Simulation summary

| Compound | Case | Functional | Remark | Result |
|---|---|---|---|---|
| the aqueous cleavage of the Si-O bond of Si(OSiH3)(OH)F-OSiH3 (a cluster model of SiO2) by F⁻ | 3 further explicit waters, etchant at 1 mol/L, associative path | PBE0-D3(BJ)/SMD//B3LYP-D4 | this method missed its lab check | Gibbs energy barrier at 25 °C (largest rise from the reactants or any minimum reached first) 69.0 kJ/mol; log10 of the Eyring rate per bond in s⁻¹ (25 °C, 1 mol/L of etchant) 0.7 |
| reaction Si(OH)3-OTi(OH)3 + H2O (aqueous Si–O cleavage, Ti silicate cluster model) | in neat water with 3 additional explicit waters, associative route | PBE0-D3(BJ)/SMD//B3LYP-D4 | this method missed its lab check; the metal has fewer neighbors than in many solids, so may react far more easily than its film; the metal may hold too few waters; forms with a further bridge, which can be much lower, were left out | Gibbs energy barrier at 25 °C (largest rise from the reactants or any minimum reached first) 76.5 kJ/mol; log10 of the Eyring rate per bond in s⁻¹ (25 °C, in pure water) -0.6 |
| the aqueous cleavage of the Ga-O bond of GaF2(H2O)-OGa(OH)2(H2O) (a cluster model of Ga2O3) by HF | 3 further explicit waters, etchant at 1 mol/L, a path on which the metal first binds the new group | PBE0-D3(BJ)/SMD//B3LYP-D4 | this method missed its lab check; the metal has fewer neighbors than in many solids, so may react far more easily than its film; the metal may hold too few waters; ωB97M-V's barriers on metals are below measured ones; forms with a further bridge, which can be much lower, were left out | Gibbs energy barrier at 25 °C (largest rise from the reactants or any minimum reached first) 23.4 kJ/mol; log10 of the Eyring rate per bond in s⁻¹ (25 °C, 1 mol/L of etchant) 8.7 |
| oxidation of the Ge-Si bond in the SiGe cluster model Ge(SiH3)2F-SiH3 by aqueous peracetic acid | 3 extra explicit H2O, [etchant] = 1 M, multistep oxidation pathway | ωB97M-V/C-PCM//B3LYP-D4 | this method missed its lab check; ωB97M-V's barriers for Ge and SiGe are far above those from measured etch rates | Gibbs energy barrier at 25 °C (largest rise from the reactants or any minimum reached first) 92.6 kJ/mol; log10 of the Eyring rate per bond in s⁻¹ (25 °C, 1 mol/L of etchant) -3.4 |
| H3O⁺-assisted hydrolysis of Si(OH)3–OSi(OH)F2 (a cluster mimicking SiO2) at the Si–O bond in water | 3 extra explicit H2O, [etchant] = 1 M, associative pathway | ωB97M-V/C-PCM//B3LYP-D4 | this method missed its lab check; probably too high, as the hydronium must stay beside the bond | Gibbs energy barrier at 25 °C (largest rise from the reactants or any minimum reached first) 86.8 kJ/mol; log10 of the Eyring rate per bond in s⁻¹ (25 °C, 1 mol/L of etchant) -2.4 |
| rupture of the silicon–carbon bond of the low-k organosilicate model compound SiF3-CH3 by the HF2⁻ anion in an aqueous medium | 1 further explicit water, etchant at 1 mol/L, associative path | ωB97M-V/C-PCM//B3LYP-D4 | this method missed its lab check; B3LYP-D4 and ωB97M-V disagree, so the saddle may be misplaced; with so few waters the separated reactants lie too high, so the etchant seems too reactive | Gibbs energy barrier at 25 °C (largest rise from the reactants or any minimum reached first) 129.0 kJ/mol; log10 of the Eyring rate per bond in s⁻¹ (25 °C, 1 mol/L of etchant) -9.8 |
| aqueous cleavage of the Ge-H bond of GeH(GeH3)2-H (a cluster model of germanium) by two HF | 3 additional explicit water molecules, 1 M preassociated etchant, direct pathway without adduct formation | PBE0-D3(BJ)/SMD//B3LYP-D4 | this method missed its lab check; ωB97M-V's barriers for Ge and SiGe are far above those from measured etch rates | Gibbs energy barrier at 25 °C (largest rise from the reactants or any minimum reached first) 137.7 kJ/mol; log10 of the Eyring rate per bond in s⁻¹ (25 °C, 1 mol/L of preassociated etchant) -11.3 |
| aqueous cleavage of the Ge-O bond of GeH2(SiH3)-OH (a cluster model of SiGe) by OH⁻ | 3 extra explicit H2O, [etchant] = 1 M, associative pathway | ωB97M-V/C-PCM//B3LYP-D4 | this method missed its lab check | Gibbs energy barrier at 25 °C (largest rise from the reactants or any minimum reached first) 35.6 kJ/mol; log10 of the Eyring rate per bond in s⁻¹ (25 °C, 1 mol/L of etchant) 6.6 |
| aqueous cleavage of the Si-H bond of SiH(SiH3)2-H (a cluster model of silicon) by water (helped by F⁻) | 3 extra explicit H2O, [etchant] = 1 M, associative pathway | ωB97M-V/SMD//B3LYP-D4 | this method missed its lab check | Gibbs energy barrier at 25 °C (largest rise from the reactants or any minimum reached first) 115.6 kJ/mol; log10 of the Eyring rate per bond in s⁻¹ (25 °C, 1 mol/L of etchant) -7.5; log10 of the second-order Eyring rate constant per bond in L mol⁻¹ s⁻¹ (25 °C, dilute limit) -7.5 |
| the aqueous cleavage of the Si-N bond of Si(CH3)3-NHSiH3 (a cluster model of SiCN) by OH⁻ | 3 further explicit waters, etchant at 1 mol/L, associative path | LC-ωPBE-D3(BJ)/SMD//B3LYP-D4 | this method missed its lab check; ωB97M-V's Si-N barriers are far below those from measured etch rates | Gibbs energy barrier at 25 °C (largest rise from the reactants or any minimum reached first) 101.3 kJ/mol; log10 of the Eyring rate per bond in s⁻¹ (25 °C, 1 mol/L of etchant) -5.0 |
| the aqueous cleavage of the Si-N bond of Si(OH)3-NHSiH3 (a cluster model of silicon nitride) by OH⁻ with N(CH3)4⁺ | 3 further explicit waters, etchant at 1 mol/L, its parts already together, an alternative to the lowest path found, associative path | PBE0-D3(BJ)/SMD//B3LYP-D4 | this method missed its lab check; ωB97M-V's Si-N barriers are far below those from measured etch rates | Gibbs energy barrier at 25 °C (largest rise from the reactants or any minimum reached first) 68.4 kJ/mol |
| cleavage of the Ge–H bond in the Ge(SiH3)2(OH)–H cluster model of SiGe by OH⁻ in aqueous solution | with 3 extra explicit water molecules and 1 M etchant, via an associative route other than the lowest route identified | LC-ωPBE-D3(BJ)/SMD//B3LYP-D4 | this method missed its lab check; ωB97M-V's barriers for Ge and SiGe are far above those from measured etch rates | Gibbs energy barrier at 25 °C (largest rise from the reactants or any minimum reached first) 109.8 kJ/mol |
| the aqueous cleavage of the Si-Si bond of Si(SiH3)(CH3)(OH)-SiH3 (a cluster model of silicon with carbon) by HF2⁻ | 3 further explicit waters, etchant at 1 mol/L, associative path | ωB97M-V/C-PCM//B3LYP-D4 | this method missed its lab check | Gibbs energy barrier at 25 °C (largest rise from the reactants or any minimum reached first) 65.2 kJ/mol; log10 of the Eyring rate per bond in s⁻¹ (25 °C, 1 mol/L of etchant) 1.4 |
| aqueous oxidation of the Si-H bond of Si(NH2)3-H (a cluster model of hydrogen-rich nitride or polysilazane) by H2O2 | 3 extra explicit H2O, [etchant] = 1 M, multistep oxidation pathway | ωB97M-V/SMD//B3LYP-D4 | this method missed its lab check; probably overstates the barrier, as another protonated group would leave first | Gibbs energy barrier at 25 °C (largest rise from the reactants or any minimum reached first) 65.8 kJ/mol; log10 of the Eyring rate per bond in s⁻¹ (25 °C, 1 mol/L of etchant) 1.3 |
| SiGe oxide etching by aqueous HF plus H3O⁺ (cluster Si(OH)3-OGe(OH)3, Si-O bond broken) | 3 extra explicit H2O, [preassociated etchant] = 1 M, associative alternative to the lowest-energy path found | r2SCAN-D4/SMD//B3LYP-D4 | this method missed its lab check | Gibbs energy barrier at 25 °C (largest rise from the reactants or any minimum reached first) 53.3 kJ/mol |
| the aqueous cleavage of the Si-O bond of SiH2(OSiH3)-OSiH3 (a cluster model of hydrogen silsesquioxane) by water | 3 further explicit waters, in pure water, associative path | LC-ωPBE-D3(BJ)/SMD//B3LYP-D4 | this method missed its lab check | Gibbs energy barrier at 25 °C (largest rise from the reactants or any minimum reached first) 73.3 kJ/mol; log10 of the Eyring rate per bond in s⁻¹ (25 °C, in pure water) -0.1 |
| aqueous cleavage of the Si-O bond of SiF-O at a corner of the cage Si4O6, whose other corners bear H (a cluster model of SiO2) by HF2⁻ | 3 additional explicit water molecules, 1 M etchant, associative mechanism, second alternative to the lowest pathway found | PBE0-D3(BJ)/SMD//B3LYP-D4 | this method missed its lab check | Gibbs energy barrier at 25 °C (largest rise from the reactants or any minimum reached first) 37.7 kJ/mol |
| the aqueous oxidation of the Si-H bond of Si(SiH3)3-H (a cluster model of silicon) by H2O2 with F⁻ | 3 further explicit waters, etchant at 1 mol/L, its parts already together, an alternative to the lowest path found, multistep oxidation | ωB97M-V/C-PCM//B3LYP-D4 | this method missed its lab check | Gibbs energy barrier at 25 °C (largest rise from the reactants or any minimum reached first) 137.2 kJ/mol |
| the aqueous cleavage of the Al-O bond of Al(OH)2(H2O)-OAl(OH)2(H2O) (a cluster model of Al2O3) by oxalic acid | 3 further explicit waters, etchant at 1 mol/L, a path on which the metal first binds the new group | LC-ωPBE-D3(BJ)/SMD//B3LYP-D4 | this method missed its lab check; the metal has fewer neighbors than in many solids, so may react far more easily than its film; the metal may hold too few waters; ωB97M-V's barriers on metals are below measured ones; forms with a further bridge, which can be much lower, were left out | Gibbs energy barrier at 25 °C (largest rise from the reactants or any minimum reached first) 80.2 kJ/mol; log10 of the Eyring rate per bond in s⁻¹ (25 °C, 1 mol/L of etchant) -1.3 |
| water attack on cluster-modeled GeO2 (Ge(OH)F2-OGe(OH)3) with Ge-O bond rupture in aqueous solution | in neat water with 3 additional explicit waters, associative route | ωB97M-V/SMD//B3LYP-D4 | this method missed its lab check | Gibbs energy barrier at 25 °C (largest rise from the reactants or any minimum reached first, even off the path) 22.1 kJ/mol; log10 of the Eyring rate per bond in s⁻¹ (25 °C, in pure water) 8.9 |
| Si–O bond cleavage by aqueous F⁻ in the low-k organosilicate cluster model Si(OSiH3)(CH3)2-OSiH3 | direct reaction in 1 M etchant without forming an adduct, 3 extra explicit solvent waters | ωB97M-V/SMD//B3LYP-D4 | this method missed its lab check; a lower path may exist | Gibbs energy barrier at 25 °C (largest rise from the reactants or any minimum reached first) 113.6 kJ/mol; log10 of the Eyring rate per bond in s⁻¹ (25 °C, 1 mol/L of etchant) -7.1; log10 of the second-order Eyring rate constant per bond in L mol⁻¹ s⁻¹ (25 °C, dilute limit) -7.1 |
| cleavage of the Ge–H bond in the GeH(SiH3)(OH)–H cluster model of SiGe by HF2⁻ in aqueous solution | 3 extra explicit H2O, [etchant] = 1 M, associative pathway | DLPNO-CCSD(T)/CBS//B3LYP-D4 plus ωB97M-V/SMD solvation | this method missed its lab check; ωB97M-V's barriers for Ge and SiGe are far above those from measured etch rates | Gibbs energy barrier at 25 °C (largest rise from the reactants or any minimum reached first) 132.9 kJ/mol; log10 of the Eyring rate per bond in s⁻¹ (25 °C, 1 mol/L of etchant) -10.5 |
| acid hydrolysis of the Si–O bond in the low-k organosilicate cluster model Si(CH3)(OH)2-OSiH3 by aqueous H3O⁺ | 3 extra explicit H2O, [etchant] = 1 M, associative pathway | ωB97M-V/C-PCM//B3LYP-D4 | this method missed its lab check; probably too high, as the hydronium must stay beside the bond | Gibbs energy barrier at 25 °C (largest rise from the reactants or any minimum reached first) 86.9 kJ/mol; log10 of the Eyring rate per bond in s⁻¹ (25 °C, 1 mol/L of etchant) -2.4 |
| aqueous Si(OSiH3)F2-OSiH3 + OH⁻ reaction (Si–O cleavage, SiO2 cluster model) | 3 extra explicit H2O, [etchant] = 1 M, associative pathway | r2SCAN-D4/SMD//B3LYP-D4 | this method missed its lab check | Gibbs energy barrier at 25 °C (largest rise from the reactants or any minimum reached first) 56.9 kJ/mol; log10 of the Eyring rate per bond in s⁻¹ (25 °C, 1 mol/L of etchant) 2.8 |